[r2SCAN] rhombohedral Nb2V2C3 (R3m), Ta-for-Nb substitution (6-fold site), substituted fraction x = 1/8: energy of substitution = -0.13 eV
[HSE06] tetragonal ScHf2Pt2 (P4/mbm), Mg-for-Sc substitution, substituted fraction x = 1/6: energy of substitution = -0.03 eV
[PBEsol] tetragonal PdNi2S4 (I4_1/amd), Mn-for-Ni substitution, substituted fraction x = 1/8: energy of substitution = -0.60 eV
[rev-vdW-DF2] rhombohedral Zr3NbTe8 (R-3m), Al-for-Nb substitution, substituted fraction x = 1/4 (remark: doubtful: it includes the strain energy of another functional's geometry): energy of substitution = 0.77 eV
[r2SCAN+D3(BJ)] tetragonal Mg3TiRh4 (P4/mmm), Pd-for-Rh substitution, substituted fraction x = 1/16: energy of substitution = -0.27 eV
[r2SCAN+rVV10+SOC] FeCoNi4S8 (I-4m2), Bi substituting for S (next to 1 Co and 3 Ni), 1 in 16 (remark: doubtful: it includes the strain energy of another functional's geometry): energy of substitution = 1.62 eV
[r2SCAN+rVV10] B-type yttrium(III) oxide, Pb-for-Y substitution (site 2 of 3), substituted fraction x = 1/12 (remark: doubtful: it includes the strain energy of another functional's geometry): energy of substitution = 7.82 eV
[PBEsol] L12 TaCo3 (Pm-3m), Mo substituting for Ta, 1 in 8: energy of substitution = 0.78 eV